Calculated properties

ordered InSe0.75S0.25 (space group #160)
functional: r2SCAN+rVV10
theoretical Kane energy at the minimum direct band gap: 2.98 eV

MgB2C2 (space group #164)
functional: r²SCAN
theoretical Kane energy at the minimum direct band gap: 0.24 eV

Na5As2H (space group #99)
functional: r²SCAN
theoretical Kane energy at the minimum direct band gap: 3.48 eV
theoretical absorption onset offset E_onset − Eg: 0.06 eV

CsBrF (space group #139), gap: HSE06, wavelength: 589, thickness: 500
functional: r²SCAN
theoretical Kane energy at the minimum direct band gap: 0.02 eV

BeK2Rb2P2 (space group #166)
functional: r2SCAN+rVV10
theoretical Kane energy at the minimum direct band gap: 0.00 eV

NbTeCl (space group #160), gap: HSE06, wavelength: 589, thickness: 500
functional: r2SCAN+rVV10
theoretical Kane energy at the minimum direct band gap: 0.75 eV

Sn2AgLiTe3 (space group #160), gap: HSE06, wavelength: 589, thickness: 500
functional: r2SCAN+rVV10
theoretical Kane energy at the minimum direct band gap: 0.37 eV

ZrHfO2Se2 (space group #4)
functional: r²SCAN
theoretical Kane energy at the minimum direct band gap: 0.13 eV

molybdenum(VI) oxide (space group #221), gap: HSE06, wavelength: 589, thickness: 500
functional: r²SCAN
theoretical Kane energy at the minimum direct band gap: 1.84 eV

LiPHF5 (space group P1), gap: HSE06, wavelength: 157, thickness: 500
functional: r²SCAN
theoretical Kane energy at the minimum direct band gap: 2.10 eV

ScCdCsSe3 (space group #63)
functional: r²SCAN
theoretical Kane energy at the minimum direct band gap: 0.46 eV

ScSBr (space group Pmmn)
functional: r²SCAN
theoretical Kane energy at the minimum direct band gap: 0.00 eV

Hg6B4O9 (space group #146)
functional: r²SCAN
theoretical Kane energy at the minimum direct band gap: 1.08 eV

BaGe2Se5 (space group #227)
functional: r2SCAN+rVV10
theoretical Kane energy at the minimum direct band gap: 0.00 eV

CdBaTe2 (space group #36)
functional: r²SCAN
theoretical Kane energy at the minimum direct band gap: 1.20 eV
theoretical absorption onset offset E_onset − Eg: 0.16 eV

K2S2 (space group P-62m)
functional: r2SCAN+rVV10
theoretical Kane energy at the minimum direct band gap: 0.13 eV

tungsten(VI) dichloride dioxide (space group #42)
functional: r2SCAN+D4
theoretical Kane energy at the minimum direct band gap: 1.43 eV

Lu6(BO3)4(CO3)2(C2O4) (space group P21/c), gap: HSE06, wavelength: 420, thickness: 500
functional: r²SCAN
theoretical Kane energy at the minimum direct band gap: 0.06 eV

cubic calcium metatantalate
functional: r²SCAN
theoretical Kane energy at the minimum direct band gap: 0.16 eV

Li2CuNbS4 (space group P-42m)
functional: r²SCAN
theoretical Kane energy at the minimum direct band gap: 0.38 eV

RbScS2 (space group R-3m)
functional: r2SCAN+rVV10
theoretical Kane energy at the minimum direct band gap: 2.06 eV

CsTlN2O6 (space group #25), gap: HSE06, wavelength: 589, thickness: 500
functional: r²SCAN
theoretical Kane energy at the minimum direct band gap: 0.00 eV

BaAlGeH (space group P3m1)
functional: r²SCAN
theoretical Kane energy at the minimum direct band gap: 1.13 eV
theoretical absorption onset offset E_onset − Eg: 0.40 eV

AlGaSiO4 (space group #33)
functional: r²SCAN
theoretical Kane energy at the minimum direct band gap: 1.34 eV

CrVO4-type titanium(III) phosphate
functional: r2SCAN+rVV10
theoretical Kane energy at the minimum direct band gap: 0.00 eV

ReSr2NaO6 (space group #87)
functional: r²SCAN
theoretical Kane energy at the minimum direct band gap: 0.00 eV

TiCdCs2Se4 (space group #15)
functional: r²SCAN
theoretical Kane energy at the minimum direct band gap: 0.01 eV

ZrCuNaSe3 (space group #62)
functional: r²SCAN
theoretical Kane energy at the minimum direct band gap: 0.00 eV

ZnK4As2 (space group #166)
functional: r²SCAN
theoretical Kane energy at the minimum direct band gap: 0.00 eV

demicheleite-(I) (bismuth sulfide iodide) (space group #62)
functional: r2SCAN+rVV10
theoretical Kane energy at the minimum direct band gap: 1.19 eV
theoretical absorption onset offset E_onset − Eg: 0.03 eV

NbRbB2O6 (space group #31)
functional: r²SCAN
theoretical Kane energy at the minimum direct band gap: 0.01 eV

GaAgTeSe (space group #24)
functional: r2SCAN+rVV10
theoretical Kane energy at the minimum direct band gap: 2.95 eV